First-principles data

Q: What does PBEsol give for GeSi₄C [#44]?
A: The electronic density of states near the Fermi level (within about 0.2 eV) is 0.055 states/eV per atom.

Q: What does SCAN give for GaZr₂Sb₃ [#115]?
A: The electronic density of states near the Fermi level (within about 0.2 eV) is 0.346 states/eV per atom.

Task: estimate the r2SCAN result for RhZr₃ [#223].
Answer: electronic density of states near the Fermi level (within about 0.2 eV) 1.260 states/eV per atom

Q: What does HSE06 give for SnNiO₂ [#194] (remark: not the ground state)?
A: The electronic density of states near the Fermi level (within about 0.2 eV) is 0.041 states/eV per atom, the spin polarization near E_F is 70.57 %, the G_H is 71.51 GPa, the isotropic Young's modulus in the Voigt–Reuss–Hill (VRH) scheme is 184.6 GPa, the C11 is 209.5 GPa and the C12 is 85.69 GPa.

Q: What does GAM give for In₂AgLi [#225]?
A: The electronic density of states near the Fermi level (within about 0.2 eV) is 0.331 states/eV per atom and the mean Fermi velocity ⟨v_F⟩ is 12.98 10⁵ m/s.

Q: What does LDA give for TiPt6Pd [P4/mmm] (+1% biaxial strain in the (001) plane)?
A: The electronic density of states near the Fermi level (within about 0.2 eV) is 0.964 states/eV per atom.

Task: estimate the HSE06 result for Mo₈Ta [#139].
Answer: electronic density of states near the Fermi level (within about 0.2 eV) 0.392 states/eV per atom, G_H 134.8 GPa, isotropic Young's modulus in the Voigt–Reuss–Hill (VRH) scheme 348.2 GPa, C11 513.1 GPa, C12 158.9 GPa and C13 162.3 GPa

Q: What does PBEsol give for TaPt5 [C2/m] (-1.5% biaxial strain in the (001) plane)?
A: The electronic density of states near the Fermi level (within about 0.2 eV) is 0.638 states/eV per atom, the E_strained − E_unstrained is 8.108 meV per atom and the avg. in-plane stress (+ = tension) is -5.862 GPa.

Q: What does WC give for GaTaSc [#129] (remark: doubtful)?
A: The electronic density of states near the Fermi level (within about 0.2 eV) is 0.607 states/eV per atom.

Task: estimate the HSE06 result for Pt₃Ti₂ [#12].
Answer: electronic density of states near the Fermi level (within about 0.2 eV) 0.624 states/eV per atom

Q: What does vdW-DF3-opt2 give for Ir₂LaSrP₂ [#164]?
A: The electronic density of states near the Fermi level (within about 0.2 eV) is 0.830 states/eV per atom.

Task: estimate the LDA result for RhLa₂Te [#166].
Answer: electronic density of states near the Fermi level (within about 0.2 eV) 0.624 states/eV per atom and mean Fermi velocity ⟨v_F⟩ 4.325 10⁵ m/s

Task: estimate the mBEEF result for AlZnCuAg [#216].
Answer: electronic density of states near the Fermi level (within about 0.2 eV) 0.171 states/eV per atom and mean Fermi velocity ⟨v_F⟩ 15.07 10⁵ m/s

Task: estimate the r2SCAN result for CuFe₃ [#194].
Answer: electronic density of states near the Fermi level (within about 0.2 eV) 0.904 states/eV per atom, spin polarization near E_F -68.87 % and maximum site-projected spin moment 2.896 μB

Task: estimate the LDA result for ordered ZrS₀.₅Se₀.₅Te [#44].
Answer: electronic density of states near the Fermi level (within about 0.2 eV) 0.228 states/eV per atom

Q: What does LDA give for AgIrCo [#107]?
A: The electronic density of states near the Fermi level (within about 0.2 eV) is 1.243 states/eV per atom, the mean Fermi velocity ⟨v_F⟩ is 2.565 10⁵ m/s, the spin polarization near E_F is 6.86 % and the maximum site-projected spin moment is 0.836 μB.

Task: estimate the vdW-DF-cx result for Ti5Zn [P4/mmm].
Answer: electronic density of states near the Fermi level (within about 0.2 eV) 1.443 states/eV per atom

Q: What does LDA give for Pb₂Cu₂ScCa [#164] (+1.5% biaxial (0001) strain at constant perpendicular cell length)?
A: The electronic density of states near the Fermi level (within about 0.2 eV) is 0.462 states/eV per atom and the avg. in-plane stress (+ = tension) is 2.839 GPa.

Q: What does PBEsol give for LaCaS₂ [#166]?
A: The electronic density of states near the Fermi level (within about 0.2 eV) is 0.388 states/eV per atom, the mean Fermi velocity ⟨v_F⟩ is 5.632 10⁵ m/s, the G_H is 41.71 GPa, the isotropic Young's modulus in the Voigt–Reuss–Hill (VRH) scheme is 105.2 GPa, the C11 is 125.5 GPa and the C12 is 38.08 GPa.

Task: estimate the PBEsol result for ordered LaTe₀.₅S₀.₅ [#194].
Answer: electronic density of states near the Fermi level (within about 0.2 eV) 0.356 states/eV per atom, G_H 36.17 GPa, isotropic Young's modulus in the Voigt–Reuss–Hill (VRH) scheme 93.14 GPa, C11 102.2 GPa, C12 49.56 GPa and C13 60.49 GPa

Task: estimate the PBEsol result for ordered MoAs₀.₄P₀.₆ [#187].
Answer: electronic density of states near the Fermi level (within about 0.2 eV) 0.448 states/eV per atom, G_H 131.3 GPa, isotropic Young's modulus in the Voigt–Reuss–Hill (VRH) scheme 329.4 GPa, C11 333.6 GPa, C12 127.0 GPa and C13 165.3 GPa

Task: estimate the HISS result for rock-salt gallium antimonide.
Answer: electronic density of states near the Fermi level (within about 0.2 eV) 0.496 states/eV per atom and mean Fermi velocity ⟨v_F⟩ 12.76 10⁵ m/s

Task: estimate the LDA result for TiCu₂As₂ [#164] (at the lattice parameters of Cu₂HfAs₂).
Answer: electronic density of states near the Fermi level (within about 0.2 eV) 0.290 states/eV per atom

Task: estimate the r2SCAN result for AlTi₄GeN₂ [#187].
Answer: electronic density of states near the Fermi level (within about 0.2 eV) 0.430 states/eV per atom

Q: What does r2SCAN+SOC give for CuAuRhY [#47] (at the lattice parameters of YRhAuAg)?
A: The electronic density of states near the Fermi level (within about 0.2 eV) is 0.137 states/eV per atom.

Q: What does r2SCAN+rVV10 give for TiV2CN2 [P3m1] (remark: doubtful: the cells may be in different spin or electronic states, so their differences needn't come from the stated change)?
A: The electronic density of states near the Fermi level (within about 0.2 eV) is 0.464 states/eV per atom.

Task: estimate the LDA result for GaNi₆Ta [#187].
Answer: electronic density of states near the Fermi level (within about 0.2 eV) 0.441 states/eV per atom

Task: estimate the PBEsol result for CoAgCu3 [R3m].
Answer: electronic density of states near the Fermi level (within about 0.2 eV) 0.583 states/eV per atom, spin polarization near E_F -48.14 %, G_H 60.43 GPa, isotropic Young's modulus in the Voigt–Reuss–Hill (VRH) scheme 161.4 GPa, C11 278.8 GPa and C12 127.2 GPa

Q: What does LDA give for RuPt [P4/mmm]?
A: The electronic density of states near the Fermi level (within about 0.2 eV) is 1.294 states/eV per atom and the mean Fermi velocity ⟨v_F⟩ is 4.996 10⁵ m/s.

Task: estimate the HSE06 result for WZr2TiN2 [Amm2].
Answer: electronic density of states near the Fermi level (within about 0.2 eV) 0.432 states/eV per atom

Q: What does r2SCAN+SOC give for molybdenum phosphide (MoP) [#63]?
A: The electronic density of states near the Fermi level (within about 0.2 eV) is 0.565 states/eV per atom and the mean Fermi velocity ⟨v_F⟩ is 5.224 10⁵ m/s.

Q: What does PBEsol give for NiV₅ [#10] (remark: doubtful: it relaxed to a cell whose proportions differ from the given one's by over 8%)?
A: The electronic density of states near the Fermi level (within about 0.2 eV) is 1.217 states/eV per atom, the G_H is 61.18 GPa, the isotropic Young's modulus in the Voigt–Reuss–Hill (VRH) scheme is 167.1 GPa, the Poisson's ratio from the Hill-averaged bulk and shear moduli is 0.366, the polycrystalline P-wave velocity is 6.442 km s⁻¹ and the S-wave velocity of the polycrystalline material is 2.964 km s⁻¹.